| compound | system | functional | remark | result |
|---|---|---|---|---|
| α-cristobalite SiO2(101) with 4.9 single silanols per nm² | S atom (in a molecule with no bond to the surface; bonded to 2 C; accepting an H bond from O) of intact adsorbed Et2S, coverage 0.61 per nm² | PBEsol ΔSCF on r2SCAN+rVV10 geometries | its lab check passed, but had no case like this | S 2p3/2 binding energy (referenced to the vacuum level of the adsorbate-free surface, calibrated to one measured line) 168.58 eV |
| aqueous cleavage of the Si-O bond of SiF-O at a bridgehead of the cage Si(OSiH2O)3SiH (a cluster model of SiO2) by HF | explicit solvation by 3 further H2O, 1 mol dm⁻³ etchant, by an associative mechanism | r2SCAN-D4/SMD//B3LYP-D4 | this method missed its lab check; in ωB97M-V/SMD it lies below a neighboring minimum, so is no barrier from that side | free energy of the hydrogen-transfer transition state TS2 with respect to the isolated reactants at 25 °C 32.9 kJ mol⁻¹ |
| antipolar orthorhombic (Pbca) ZrO2 with Ti on 12.5% of the cation sites | clamped to the polar phase's (001) plane at -2% biaxial strain, in its own lowest orientation, one quasi-random Zr28Ti4O64 cell | DFT-r2SCAN | not checked against measurements | computed bandgap (counting any defect levels) 3.28 eV |
| barium-doped tetragonal Hf0.5Zr0.5O2 (space group P42/nmc) with Ba on 6.25% of its cation sites and compensating vacancies on 3.12% of its O sites | -2% biaxial strain relative to the polar phase's (111) plane, lowest-energy orientation for this phase, one Hf15Zr15Ba2O62 SQS cell | DFT (LDA) | the same calculation in r2SCAN+rVV10 missed its lab check; the tetragonal cell is distorted, and is tetragonal only on average | relative energy (polar Pca2_1 film = 0) -32.4 meV per formula unit |